Simulation summary

cubic TiN (Fm3̄m, No. 225), open step along [112̄] on the N-terminated (111) surface, for the N atom having 4 neighbors in a 2.53 Å radius, unreconstructed one-layer steps separated by 8.9 Å terraces on vicinal (243), minimum-energy edge termination in PBEsol with chemical potentials halfway between their limits, edge atom with fewest neighbors is N with 3, 1 fewer N per repeat length than bulk and terraces account for
functional: PBEsol
atomic shift from the bulk-truncated position perpendicular to the vicinal plane (positive toward the vacuum): -0.12 Å
mean bond-length relaxation (d − d_bulk)/d_bulk: -3.9 %

cubic AlCo (211) surface (Pm3̄m, No. 221), Co atom 0.13 Å beneath the outermost atom of a relaxed 1×1 slab, Co–Al-terminated on both sides, thickness 16.1 Å, interlayer spacing 1.15 Å at the cleavage plane
functional: r2SCAN
vertical shift from the bulk lattice site (positive towards the vacuum): -0.14 Å
displacement parallel to the surface from the ideal bulk site: 0.11 Å
Bader charge: -1.76 e
shortest cobalt-aluminum distance: 2.298 Å